Calculated properties

At the revM06 level, Cu1 In1 S4 Si1 in I-4 (+0.5% (001) biaxial strain) shows a calculated band gap of 4.43 eV.

According to HISS+SOC, Au1 S2 Y1 in C2/m has a calculated band gap of 3.04 eV.

According to CAM-B3LYP, Al2AsSb in R3m has a calculated band gap of 3.80 eV.

According to optB88-vdW, 312 MAX phase Ti3C2Ge (-1.6% (0001) biaxial strain) has a calculated band gap of 0.00 eV. When unstrained Ti3C2Ge (MAX phase, P63/mmc) is measured, the band gap is 0 eV (a metal, no gap).

At the HSE06 level, anhydrite (CaSO4) in Cmcm shows a calculated band gap of 8.09 eV.

At the SCAN level, TaReMoP3 in Cm shows a calculated band gap of 0.00 eV.

At the r²SCAN+D3(BJ)+SOC level, Ta6Zn2AlIn3 in I4mm shows a calculated band gap of 0.00 eV.

At the GW (G0W0@r²SCAN) level, As1 Rh1 S1 in P2_13 shows a calculated band gap of 2.04 eV. When As1 Rh1 S1 (phase not stated) is measured, the band gap is 1.2 eV.

According to LDA+SOC, Co2 Fe1 Ir6 Zr3 in C2/m (remark: not the ground state) has a calculated band gap of 0.00 eV.

According to HSE06, Br3 Cs4 I1 in Cmmm has a calculated band gap of 5.01 eV.

According to r2SCAN, MnP-type platinum monogermanide (+1.5% biaxial (100) strain at constant perpendicular cell length) has a calculated band gap of 0.00 eV. Measurements on unstrained PtGe (B31, Pnma) find a band gap of 0 eV (a metal, no gap).

At the HSE06 level, C1 Mo1 N1 Ta1 in P31m shows a calculated band gap of 0.00 eV.

At the HSE06 level, Pt5 Y1 in F-43m (with the lattice vectors of YAu5) shows a calculated band gap of 0.00 eV.

According to BLYP+U, Na1 Sb1 Se2 in R-3m (with the lattice vectors of NaGdSe2) has a calculated band gap of 0.64 eV. In experiments on unstrained Na1 Sb1 Se2 (Fm-3m), the band gap is 1.3 eV (298 K, approximate).

According to PBEsol, Ag1 I1 In2 S3 in Cm has a calculated band gap of 0.59 eV.

At the mBJ level, SrCaPb2TeS3 in Pm shows a calculated band gap of 2.36 eV.